| Formula | Space group | Case | Functional | Remark | Result |
|---|---|---|---|---|---|
| Sr6CaZr(BO3)6 | R-3 | Ho on Ca's site, in the growth that favours it most | r2SCAN with HSE06 band edges | further charges may be stable | formation energy with the Fermi level at midgap -0.75 eV |
| MgMo0.75Cr0.25O4 | C2/m | random alloy | r2SCAN meta-GGA | - | mixing energy 3.5 meV/atom; regular solution parameter Ω 0.112 eV per shared site; density 3.66 g cm⁻³; relative volume deviation from Vegard's law 0.0 % |
| YSc₂N₃ | P3̄m1 | S replacing N (SN), Wyckoff site 1b, x = 0, y = 0, z = 0.5, growth conditions minimizing the defect formation energy | r2SCAN with HSE06 band edges | - | formation energy with the Fermi level at midgap 0.51 eV |
| 2H-CuCrO₂ | - | (112̄0)-oriented surface, outermost layer CuCrO₂, subsurface CuCrO₂, from the bulk band edges | r2SCAN+U | - | E_vac − E_CBM 2.5 eV |
| Co₃S₄ | Fd3̄m | (311)-oriented surface, outermost layer 2 S (out of 3 S), subsurface S | r2SCAN meta-GGA | - | workfunction 5.4 eV |
| LaCuZn₂ | Cmcm | (001)-oriented surface, outermost layer LaCu, subsurface Zn and, on the other side, outermost layer Zn, subsurface Zn | r2SCAN meta-GGA | - | γ_avg 1.18 J m⁻²; azimuthally averaged mean surface stress (tensile > 0) 0.0 N/m |
| melilite-type Ba₂ZnGe₂O₇ | - | (101)-oriented surface, outermost layer O (out of GeO), subsurface Ba, 2 O, Ge (out of GeO) and ZnO | r2SCAN meta-GGA | - | outward relaxation of surface O atoms relative to the slab center -0.11 Å |
| NdBi₂O₄Br | P4/mmm | - | r2SCAN with HSE06 band edges | - | p-type pinning energy E_pin(p) − E_VBM 0.80 eV; n-type pinning energy below the conduction band minimum -0.44 eV |
| zinc-blende GaP | F4̄3m | S–S complex (SP–SP) | HSE06 hybrid DFT | the host may rearrange around S_P–S_P(0) | pairing energy (> 0 is attractive) for (S_P–S_P)⁰ from S_P⁺ + S_P⁺ + 2 e⁻ 0.86 eV |
| CaRh₂B₂ | Fddd | neutral Ca vacancy (VCa), Ca-rich | r2SCAN meta-GGA | - | unrelaxed formation energy E_f 3.60 eV; ΔM_tot 0.0 Bohr magnetons |
| La₅Si₃O₁₃ | P6₃/m | (101̄0)-oriented surface, outermost layer a half-occupied layer of O, subsurface La, from the bulk band edges | HSE06 hybrid DFT | - | E_vac − E_CBM 1.6 eV |
| BaCuO₂ | Cmcm | (010)-oriented surface, outermost layer O, subsurface Ba | r2SCAN meta-GGA | - | surface energy σ 0.5 J m⁻² |
| RbGe₃As₃ | Pnma | C replacing As (CAs), 4c position, (x, y, z) = (0.04, 0.25, 0.87), growth chemical potentials minimizing the defect's E_form | r2SCAN+rVV10 with HSE06 band edges | - | formation energy with the Fermi level at midgap 2.41 eV |
| Bi5Cu4S10 | C2/m | (010) surface, ending in Bi5Cu4S10 over Bi5Cu4S10 | r2SCAN meta-GGA | - | surface energy σ 0.4 J m⁻² |
| 27R-SiC | R3m | P replacing C (PC), under growth conditions most conducive to the defect, on the 3a site at (0, 0, 0.25) | r2SCAN with HSE06 band edges | - | formation energy with the Fermi level at midgap 1.53 eV |
| CaZnF4 | I41/a | (112) surface, ending in F over 2 F, from the bulk band edges | HSE06 hybrid DFT | - | ionization potential 10.4 eV |
| zinc-blende ZnTe | - | N–Cl complex (NTe–ClTe) | HSE06 hybrid DFT | the host may rearrange around Cl_Te–N_Te(-2) | (2-/0) defect level above the top of the valence band 2.08 eV; (2-/0) defect level below the bottom of the conduction band 0.16 eV |
| β-Si3N4 | P63/m | C on Si's site next to P on Si's site | HSE06 hybrid DFT | - | metastable (2-/-) defect level above the top of the valence band 4.65 eV; metastable (2-/-) defect level below the bottom of the conduction band 1.12 eV; metastable (3-/2-) defect level above the top of the valence band 4.51 eV; metastable (3-/2-) defect level below the bottom of the conduction band 1.27 eV |
| monoclinic HfO2 | P21/c | Sc on Hf's site next to W on Hf's site | HSE06 hybrid DFT | some electrons of W_Hf(-3) may be the host's own | pairing energy (> 0 is attractive) for Fermi level at the conduction band minimum -0.43 eV |
| CsCl-type RhIn | Pm-3m | (110) surface, ending in RhIn over RhIn | r2SCAN meta-GGA | - | outward relaxation of surface Rh atoms relative to the slab center -0.16 Å; outward relaxation of surface In atoms relative to the slab center 0.18 Å |
| Sr₂Ru₇O₁₈ | P1̄ | (010)-oriented surface, outermost layer O, subsurface RuO, O and O | r2SCAN meta-GGA | - | workfunction 5.5 eV |
| wurtzite-stannite Cu₂ZnGeS₄ | - | Zn-on-Cu antisite defect (ZnCu), in the growth limit that most favours this defect | r2SCAN with HSE06 band edges | - | defect formation energy ΔHD,q (q = +1, EF = EV) -0.20 eV |
| Ba₂Hg | I4/mmm | - | r2SCAN+rVV10 | - | layer exfoliation energy 40.8 meV/Å²; layer exfoliation energy (ΔE_exf) 238 meV/atom; Fermi-level DOS of the isolated layer 0.72 per eV per atom; monolayer work function 2.96 eV; layer thickness d (between outermost atomic centres) 3.88 Å |
| SrGa₂O₄ | P2₁/c | O interstitial (Oᵢ), in the growth limit that most favours this defect | r2SCAN with HSE06 band edges | further charges may be stable | defect formation energy ΔHD,q (q = +1, EF = EV) 1.17 eV; defect formation energy ΔHD,q (q = 0, EF = EV) 2.17 eV; defect formation energy ΔHD,q (q = -1, EF = EV) 4.62 eV; defect formation energy ΔHD,q (q = -2, EF = EV) 7.00 eV |